At the ωB97M-V/SMD//B3LYP-D4 with no outer waters level, [Al(OH)3(H2O)2] in water (trigonal-bipyramidal geometry, singlet state) shows a Wiberg bond order from Al to hydroxide of 0.60, a lowest Wiberg bond order from Al to water of 0.29 and a highest Wiberg bond order from Al to water of 0.30.